Simulation summary

| compound | space group | theory | result |
|---|---|---|---|
| WCl5 (tungsten chloride) | C2/m, no. 12 | r2SCAN+U+rVV10 | hole effective mass along the b axis 12 m₀; mh* (⊥ bc plane) 24 m₀ |
| Ti2NiSi2 (titanium nickel silicide) | P4/mbm, no. 127 | r2SCAN | average volume per atom 13.7 Å^3/atom |
| LuAlO3 (lutetium aluminum oxide) | Pnma, no. 62 | GW (G0W0@r2SCAN) | computed minimum direct band gap 8.75 eV; renormalisation factor Z at the valence-band maximum 0.80; Z factor at the conduction band edge 0.85; computed band gap in the presence of spin-orbit coupling 8.70 eV; computed spin-orbit-corrected direct band-gap energy 8.70 eV |
| intermetallic CrNi2Pd | P4/mmm, no. 123 | r2SCAN | bare intraband plasma frequency ħω_p 4.94 eV; lowest plasmon energy 10.16 eV; −ε′/ε″ (633 nm) 0.49; solar absorptance αs (opaque) 32 %; VLT (10 nm film) 26 %; energy width ΔE of the hyperbolic window 0.00 eV |
| Ba4NiZn3 | Pmm2 | r2SCAN | plasma energy 2.76 eV; vF,rms 3.56 ×10⁵ m/s; λ × ρ0 25.0 ×10⁻¹⁶ Ω m²; lowest plasma frequency ωp 1.93 eV; maximum plasma frequency 3.55 eV; resistivity–mean free path product along the best axis 16.9 ×10⁻¹⁶ Ω m² |
| Ag4Sb | I4/m | r2SCAN | L* (CIELAB colour) 85; a* value -3; b* 3; CIELAB chroma 4 |
| RaSnTeO6 | P312, no. 149 | r2SCAN shifted to the HSE06 gap | refractive index extrapolated to infinite wavelength 1.79; high-frequency dielectric constant 3.20; index of refraction at 589 nm 1.81; Δn (long-wavelength limit) 0.022; optical birefringence at 589 nm 0.023; Abbe number 43 |
| intermetallic CoAl2 | P-62m, no. 189 | r2SCAN | E_f -0.33 eV per atom |
| Ti4AlSnC2 | P-6m2 | r2SCAN | electronic DOS at the Fermi energy 0.35 per eV per atom |
| SrMnSi4O10 | P4/ncc, no. 130 | r2SCAN+U | Sr-site Vzz 0.90 ×10²¹ V/m²; EFG asymmetry parameter η at the Sr site 0.00; magnitude of e²qQ/h at the Sr site 6.62 MHz; frequency of the uppermost Sr NQR line 1.10 MHz; Mn-site Vzz 18.6 ×10²¹ V/m²; EFG asymmetry parameter η at the Mn site 0.00 |
| intermetallic YZnGa | Immm, no. 71 | r2SCAN | Zn–Ga nearest-neighbor distance 2.51 Å; Y–Zn nearest-neighbor distance 3.10 Å |
| intermetallic LaPtCuIn2 | P4/nmm, no. 129 | r2SCAN | resistivity–mean free path product along the worst axis 23.4 ×10⁻¹⁶ Ω m² |
| SrPd3Sb (strontium palladium antimonide) | Imma, no. 74 | r2SCAN | ε1 at 633 nm -1.2; absorptive part ε2 of the complex permittivity for 633 nm light 16 |
| intermetallic LaPtAl4 | Cmcm, no. 63 | r2SCAN | total DOS at the Fermi energy calculated with SOC 0.32 per eV per atom; cohesive energy with SOC 4.68 eV per atom |
| intermetallic LaSc5In3 | P-62m, no. 189 | r2SCAN | 5d-projected local density of states at the Fermi level per eV per lanthanum atom 0.71; 4f-projected local density of states at the Fermi level per eV per lanthanum atom 0.076; 3d-projected local density of states at the Fermi level per eV per scandium atom 0.99; 5s-projected local density of states at the Fermi level per eV per indium atom 0.007; 5p-projected local density of states at the Fermi level per eV per indium atom 0.19 |
| intermetallic Rb2LiInBi2 | Ibam, no. 72 | r2SCAN+rVV10 | In–Bi nearest-neighbor distance 2.99 Å; Li–Bi nearest-neighbor distance 3.04 Å; Rb–Bi nearest-neighbor distance 3.72 Å |